1. monoclinic hafnium tritelluride (HfTe₃) [P2₁/m], I atom occupying a Te lattice site (site 1 of 3), 1 of 24 replaced: r2SCAN+D3(BJ) lattice parameter a 5.884 Å, unit-cell edge length b 3.917 Å, unit-cell parameter c 10.20 Å, mean distance between the dopant and its 4 nearest neighbours 3.019 Å, volumetric strain based on volume per atom 0.370 %
2. Au6AgIn2 [P42/mnm], (100) surface, 17.8 Å film: r²SCAN N(E) within ~0.2 eV of EF 0.321 states/eV per atom
3. trigonal Ga₄NP₂Sb [P3m1], neutral Sb-on-N antisite, 32-atom supercell: r²SCAN N(E) within ~0.4 eV of EF 0.121 states/eV per atom
4. hexagonal yttrium palladium silicide YPd₂Si [P6₃/mmc]: PET-MAD-S 1.6 (machine-learned potential) bulk elastic modulus 131 GPa
5. orthorhombic intermetallic SrCaAg₄Al₄ [Imma]: PBEsol atomic volume 20.8 Å^3/atom
6. tetragonal intermetallic WMo₈ [I4/mmm], neutral O in an interstitial position, 27-atom supercell: r²SCAN maximum host-atom displacement 0.260 Å
7. hexagonal MoNbS₂Se₂ [P-6m2], neutral Se-on-Mo antisite, vs. pure elements, 24 atoms/cell: rev-vdW-DF2 formation enthalpy 4.69 eV
8. hexagonal strontium palladium antimonide SrPdSb [P6₃/mmc], Ag atom occupying a Pd lattice site, 1 of 12 replaced: r²SCAN substitutional energy 0.53 eV
9. tetragonal intermetallic FePd₂Zn [P4/mmm], (110) surface plane, 3.9 Å thick film: HSE12s (remark: doubtful: it includes the strain energy of another functional's geometry) surface energy per unit area 1.38 J/m²
10. tetragonal Lu₂SrBa₂O₅Te [I4/mmm]: mBJ theoretical band gap 3.37 eV
11. tetragonal tin monosulfide (SnS) [P4/m], Te atom occupying a S lattice site (site 1 of 2), 1 of 16 replaced: LDA substitutional energy 0.68 eV
12. HfGe [Cmcm], (010) surface, 10.0 Å film: PBEsol surface energy per unit area 1.60 J/m²
13. tetragonal CdNa₂GeO₄ [I-4], neutral Ge vacancy, 40-atom supercell: PBEsol total spin moment per cell 4 μB, maximum local spin moment 0.910 μB
14. CaAg2GeSi [I4mm], (100) surface, 6.4 Å film: HSE06 work function 4.03 eV
15. zinc-blende GaP [F-43m], Ag substituting for Ga, 1 in 27: r²SCAN lattice parameter a 5.458 Å, mean distance between the dopant and its 4 nearest neighbours 2.435 Å, volumetric strain based on volume per atom 0.329 %
16. orthorhombic strontium platinum hydride SrPtH₄ [Immm], neutral H vacancy, vs. pure elements, 36 atoms/cell: PBEsol formation enthalpy 1.45 eV
17. trigonal tungsten titanium molybdenum telluride W₂TiMoTe₈ [P3m1], As atom occupying a Te lattice site (site 8 of 8), 1 of 24 replaced: r2SCAN+rVV10 N(E) within ~0.4 eV of EF 0.316 states/eV per atom
18. trigonal barium strontium antimonide Ba₂SrSb₂ [P-3m1], (11-20) surface plane, 8.6 Å thick film: r²SCAN theoretical band gap 0.75 eV
19. monoclinic ordered In₁.₅Al₀.₅Se₃ [Cm], P atom occupying a Se lattice site (site 2 of 6), 1 of 18 replaced: r2SCAN+D3(BJ) total spin moment per cell 1 μB, maximum local spin moment 0.525 μB
20. IrCuAl2 [Cmme], Si substituting for Al (12-fold site), 1 in 24: r²SCAN lattice parameter a 5.078 Å, unit-cell edge length b 8.012 Å, unit-cell parameter c 5.216 Å, mean distance between the dopant and its 12 nearest neighbours 2.665 Å, volumetric strain based on volume per atom -0.186 %
21. orthorhombic intermetallic CsNa₂Bi [Pmmn], neutral Cs vacancy, 32-atom supercell: HSE06 theoretical maximum bandgap in the neighbourhood of the Fermi energy 0.508 eV, theoretical electronic gap between occupied and empty levels 0.000 eV
22. trigonal HgSbAs [P3m1]: HSE06 (remark: doubtful) N(E) within ~0.4 eV of EF 0.231 states/eV per atom
23. trigonal intermetallic Ba₂Ag₆In [P-3m1]: r2SCAN-L atomic volume 25.4 Å^3/atom
24. tetragonal strontium orthostannate (Sr₂SnO₄) [P4₂/ncm], Bi atom occupying a Sn lattice site, 1 of 4 replaced: r²SCAN (remark: doubtful) total spin moment per cell 0.375 μB, maximum local spin moment 0.071 μB